compound  space group  functional  atomic volume [Å^3/atom]
ZnAl2Si2  Pmm2  r2SCAN  17.4